DFT results

Calculations on MnPd3Pt4 [C2/m] with DFT (r2SCAN) yield a density of states at the Fermi level with spin-orbit coupling of 1.29 per eV per atom.
With r2SCAN+rVV10 shifted to the HSE06 gap, we obtain for K3YPu2S6 [C2/m] a refractive index n for 589 nm light polarised normal to (001) of 2.07, a real part of the refractive index for E ∥ a at 589 nm of 2.29 and a refractive index along the b axis at 589 nm of 2.32.
Calculations on LiRu2Ga3 [Cmmm] with DFT (r2SCAN) yield a Ru 4d PDOS at EF (states/eV/Ru atom) of 0.59, a Ga 4s PDOS at EF (states/eV/Ga atom) of 0.017 and a Ga 4p PDOS at EF (states/eV/Ga atom) of 0.19.
With r2SCAN+U, we obtain for Eu2FeSbO6 [C2/m] a ρλ product along the least favorable axis of 101 ×10⁻¹⁶ Ω m² and a degree of transport spin polarisation of 100 %.
With DFT (r2SCAN), we obtain for Ba3SrBi2O9 [P-3m1] a mh (∥ ab) of 2.4 m0 and a hole effective mass along the c axis of 3.0 m0.
With DFT (r2SCAN), we obtain for Bi2MgRuO6 [P21/c] a bulk elastic modulus of 112 GPa.
With r2SCAN shifted to the HSE06 gap, we obtain for Li4Ge9O20 [C2] a real part of the refractive index at 589 nm with the electric field 37° off the a axis of 1.75, a refractive index along the b axis at 589 nm of 1.76 and a refractive index n for 589 nm light polarised at 38° to the c axis of 1.79.
Calculations on S [Fddd] with r2SCAN+rVV10 yield a mass per unit volume of 1.64 g/cc. Experimentally, S (monoclinic β, P21/c) has a density of 2 g/cm³.
With DFT (r2SCAN), we obtain for ScAg2Zn10 [Fmmm] an unscreened Drude plasma energy of 5.82 eV, a lowest bare plasma energy over all polarisations of 5.50 eV, a lowest plasmon excitation energy of 11.19 eV, a plasmonic figure of merit −ε′/ε″ at 633 nm of 0.36, a solar absorptance αs (opaque) of 30 % and a visible light transmittance of a 10 nm film of 21 %.
Calculations on K3AcBi2S6 [C2/m] with r2SCAN+rVV10 shifted to the HSE06 gap yield a refractive index n for 589 nm light polarised normal to (001) of 2.54, a refractive index along the b axis at 589 nm of 2.77 and a real part of the refractive index for E ∥ a at 589 nm of 2.78.
With DFT (r2SCAN), we obtain for Fe3Rh4Ga [P4/mmm] a Rh local moment of 0.85 Bohr magnetons and a Ga local moment of -0.03 Bohr magnetons.
With DFT (r2SCAN), we obtain for In2Sn [Fm-3m] a wavelength of the dip in R(λ) of 570 nm and a reflectivity at the dip of 60 %.
Calculations on RbAcSnS4 [P21/m] with r2SCAN+rVV10 (remark: elastically unstable) yield a C44 of 7.1 GPa, a C55 of 13.8 GPa, a C66 of -8.8 GPa, a C15 of -9.2 GPa, a C25 of 0.2 GPa and a C35 of 0.1 GPa.
Calculations on Fr2SeCl4 [I4/mmm] with hybrid DFT (HSE06) yield a calculated energy gap of 3.47 eV.
With DFT (r2SCAN), we obtain for Nb5Fe4Si4 [I4/m] a shear modulus of 98.8 GPa, an elastic modulus (E) of 253 GPa, a Poisson's ratio σ of 0.28, a mass per unit volume of 7.10 g/cc, a bulk modulus B of 192 GPa and an A^U of 0.22.
Calculations on Ca2La2CuTi3O12 [P4/mmm] with DFT (r2SCAN) yield a me* in the ab plane of 0.43 m0.